zinc blende Si0.5Ge0.5 (F-43m, #216), P–F complex (P_Si–F_i), atomically ordered alloy by hybrid DFT (HSE06) (remark: P_Si–F_i(+2) can rearrange into a lower defect; P_Si(+1) can rearrange into a lower defect; F_i(+1) can rearrange into a lower defect; F_i can rearrange into a lower defect) -> pairing energy (P_Si^{•} + F_i^{•} → (P_Si-F_i)^{••}, positive = bound) -0.28 eV
ordered Sc0.5Al0.5N (Pmc21, #26), vacant Al site (Va_Al) by r²SCAN with HSE06 band edges -> number of unpaired electrons in the +3 charge state 0.00, number of unpaired electrons in the +1 charge state 2, number of unpaired electrons in the 0 charge state 1, number of unpaired electrons in the -1 charge state 0.00, number of unpaired electrons in the -2 charge state 1, number of unpaired electrons in the -3 charge state 0.00
rutile GeO2 (P42/mnm, #136), F–vacancy complex (F_O–Va_O) by hybrid DFT (HSE06) (remark: at or just beyond a band edge in HSE06) -> ε(0/−1) − Ev 3.95 eV, Ec − ε(0/−1) -0.21 eV
Ag3BiCd2O6 (C2/m, #12), neutral vacant O site (Va_O), 8j site at (0.09, 0.35, 0.33), O-rich conditions by DFT (r2SCAN) -> formation energy 1.8 eV